First-principles data

Task: estimate the hybrid DFT (HSE06) result for substitutional scandium on the indium site (Sc_{In}) in bixbyite indium sesquioxide (Ia-3) (charge +1, spin 1/2, on the In site with 6 O at a mean 2.19 Å, about C1 symmetry, nucleus: In with 6 O at 2.12 to 2.21 Å, 2.21 Å from the atom with the most spin) (remark: the isotropic part lacks core polarization).
Answer: ¹¹⁵In isotropic hyperfine constant -130 MHz and ¹¹⁵In anisotropic HF coupling A_aniso (A∥ = A_iso + 2A_aniso) -3.65 MHz

Task: estimate the hybrid DFT (HSE06) result for the zinc–silicon complex (Zn_{Ga}–Si_{Ga}) in indium gallium zinc oxide (P2/m) (Ga and Zn ordered in rows, charge +1, spin 1/2, about C1 symmetry, nucleus: In with 6 O at 2.16 to 2.23 Å, 4.63 Å from the atom with the most spin) (remark: the isotropic part lacks core polarization).
Answer: ¹¹⁵In isotropic hyperfine constant -16.7 MHz and ¹¹⁵In anisotropic HF coupling A_aniso (A∥ = A_iso + 2A_aniso) 0.42 MHz